{"compound": "TiNbSi(10-10) surface", "space_group": "P-62m", "system": "11.7 Å thick", "method": "mBEEF", "work function [eV]": 4.06}
{"compound": "Cs2MnSnTe4", "space_group": "P-1", "system": "bismuth replacing manganese (Bi_Mn), 1/4 substitution", "method": "mBEEF", "calculated widest gap in the density of states around E_F [eV]": 0.801, "calculated occupied-unoccupied gap [eV]": 0.081}
{"compound": "Ni2CuAl4", "space_group": "R3m", "system": "(11-20) surface, 6.9 Å film", "method": "r2SCAN+rVV10", "work function [eV]": 4.35}
{"compound": "ZrTaSe2Te2", "space_group": "P-3m1", "method": "HSE06+D3(BJ)", "electronic DOS in a window of about ±0.4 eV centered on the Fermi energy [states/eV per atom]": 0.337, "G_VRH [GPa]": 39.45, "E_VRH [GPa]": 92.73, "elastic modulus C11 [GPa]": 127.5, "elastic modulus C12 [GPa]": 23.46, "elastic modulus C13 [GPa]": 14.97}
{"compound": "Ag12Zn3Ga", "space_group": "P4/mmm", "system": "neutral Zn-on-Ag antisite (site 3 of 5), 32-atom cell, from the pure elements", "method": "PET-OMat-S (machine-learned potential)", "defect formation energy [eV]": 0.01}
{"compound": "Ti4C2SbP", "space_group": "P-6m2", "system": "tin replacing antimony (Sn_Sb), 1/4 substitution", "method": "DFT-r2SCAN", "substitution energy E_sub [eV]": -0.22}
{"compound": "Ac2FeN3", "space_group": "Immm", "system": "ruthenium replacing iron (Ru_Fe), 1/6 substitution", "method": "DFT-HSE06", "total spin moment per cell [μB]": 2, "largest local spin magnetic moment μ_spin [μB]": 2.820}
{"compound": "Ir3Zn7(100) surface", "space_group": "C2/m", "system": "6.7 Å thick", "method": "BEEF-vdW", "work function [eV]": 4.96}
{"compound": "BaNi2Si(10-10) surface", "space_group": "R-3m", "system": "11.6 Å thick", "method": "MACE-MPA-0 (machine-learned potential)", "surface energy σ [J/m2]": 1.16}
{"compound": "Ir2Ni8Zn(001) surface", "space_group": "C2/m", "system": "10.9 Å thick", "method": "BEEF-vdW", "work function [eV]": 4.96}
{"compound": "CuSn2", "space_group": "Pnma", "system": "(100) surface, 5.3 Å film", "method": "DFT-PBEsol", "surface energy σ [J/m2]": 0.58}
{"compound": "WCoPt2", "space_group": "I4/mmm", "method": "DFT-HSE06", "net spin moment [Bohr magnetons per atom]": 0.67}
{"compound": "ScTaN2", "space_group": "P6_3/mmc", "method": "DFT-PBEsol", "electronic DOS in a window of about ±0.4 eV centered on the Fermi energy [states/eV per atom]": 0.045}
{"compound": "M-yttrium niobate", "system": "cobalt replacing niobium (Co_Nb), 1/4 substitution", "method": "r2SCAN+rVV10", "total spin moment per cell [μB]": 4, "largest local spin magnetic moment μ_spin [μB]": 2.484}
{"compound": "La2Ni2Sn", "space_group": "P4/mbm", "method": "DFT-r2SCAN", "heat of formation [eV atom⁻¹]": -0.51}
{"compound": "Co2AgCu", "space_group": "I4/mmm", "method": "DFT-r2SCAN", "a-axis lattice constant [Å]": 3.575, "c-axis lattice parameter [Å]": 8.017, "crystal density [g/cc]": 9.375, "average nearest-neighbor distance [Å]": 2.528, "minimum interatomic distance [Å]": 2.528}
{"compound": "Pd6Ge2Sb(10-10) surface", "space_group": "P-62m", "system": "6.2 Å thick", "method": "DFT-HSE06", "electronic DOS in a window of about ±0.2 eV centered on the Fermi energy [states/eV per atom]": 0.240}
{"compound": "LuPd4", "space_group": "I4/m", "method": "DFT-r2SCAN", "electronic DOS in a window of about ±0.4 eV centered on the Fermi energy [states/eV per atom]": 0.420}
{"compound": "LaAg4Zn", "space_group": "F-43m", "system": "gold replacing silver (Au_Ag), 1/16 substitution", "method": "DFT-HSE06", "substitution energy E_sub [eV]": -0.55}
{"compound": "Tl2Cu2HfSe4(010) surface", "space_group": "C2/m", "system": "3.8 Å thick", "method": "HISS+SOC", "calculated direct gap E_g,dir [eV]": 2.114}
{"compound": "Pd3Sb2S2", "space_group": "I2_13", "system": "neutral antisite antimony on the sulfur sublattice (Sb_S), 28-atom supercell", "method": "DFT-HSE06", "electronic DOS in a window of about ±0.4 eV centered on the Fermi energy [states/eV per atom]": 0.263}
{"compound": "MnI4", "space_group": "P-1", "system": "iron replacing manganese (Fe_Mn), 1/6 substitution", "method": "DFT (LDA)", "remark": "doubtful: the moment doesn't fit the electron count, so bands are partly filled on this k-mesh", "total spin moment per cell [μB]": 19.25, "largest local spin magnetic moment μ_spin [μB]": 3.163}
{"compound": "Cs2AgCl", "space_group": "Cmcm", "system": "(001) surface, 19.5 Å film", "method": "DFT-r2SCAN", "calculated bandgap energy [eV]": 0.00}
{"compound": "In3AlN2P2", "space_group": "Pmm2", "system": "neutral antisite phosphorus on the aluminum sublattice (P_Al), 32-atom cell, chemical potentials of the pure elements", "method": "DFT-HSE06", "remark": "doubtful: it includes the strain energy of another functional's geometry", "defect formation energy [eV]": 1.74}